DFT results

amorphous SiO2 with 4.1 OH per nm², tricarbonyl(trimethylenemethane)ruthenium adsorbed on a full inhibitor layer of HCOOH (bound by HCOOH + OH* → CHO2* + H2O; 4.1 per nm²), 1.45 nm² cell, gas at 10 Pa; transition-state theory on ωB97M-V//r2SCAN+rVV10 (remark: not checked against measurements; one patch of a glass that a learned potential made; the slab has a lower form; with estimated vibrations); log10 θ<sub>eq</sub> of the intact molecule at 250 °C, neglecting reactions: -9.0
amorphous Al<sub>2</sub>O<sub>3</sub> with 7.2×10¹⁴ OH/cm², tetrakis(dimethylamido)hafnium adsorbed on a full inhibitor layer of bis(dimethylamino)dimethylsilane (bound by SiMe2(NMe2)2 + H* → SiC4H12N* + C2H7N; 1.8 per nm²), 1.11 nm² cell, gas at 10 Pa; transition-state theory on ωB97M-V//r2SCAN+rVV10 (remark: not checked against measurements; one patch of a glass that a learned potential made; the slab has a lower form; with estimated vibrations); log10 θ<sub>eq</sub> of the intact molecule at 250 °C, neglecting reactions: -9.2
hydroxylated monoclinic HfO2(-111), with 2.3 terminal OH and 2.3 bridging OH per nm², (dimethylamino)trimethylsilane adsorbed, 1.31 nm² cell, gas at 10 Pa; transition-state theory on HSE06-D3(BJ)//r2SCAN+rVV10 (remark: not checked against measurements); log10 θ<sub>eq</sub> of the intact molecule at 250 °C, neglecting reactions: -4.2
amorphous Ta2O5 with 4.7 OH per nm², HfCl4 adsorbed on a full inhibitor layer of ethanol (bound by EtOH + OH* → C2H5O* + H2O; 4.7 per nm²), less one molecule per cell,, 1.27 nm² cell, gas at 10 Pa; transition-state theory on r2SCAN+rVV10 (remark: not checked against measurements; one patch of a glass that a learned potential made; the slab has a lower form; with estimated vibrations); log10 θ<sub>eq</sub> of the intact molecule at 250 °C, neglecting reactions: -0.4